Crystal, Theory, d(V-Br) to the leaving ligand in the reactant [Å], Total Wiberg-Mayer bond order to the leaving ligand, Reciprocal of the compliance constant of the bond that breaks [N/m], "Q_Bader(L), L = leaving ligand, reactant geometry [e]", Electronic bond dissociation energy without fragment relaxation [kJ/mol]
gas-phase reaction V(NtBu)Br3 → V(NtBu)Br2 + Br, PBE0-D3(BJ), 2.299, 0.95, 211, -0.48, 315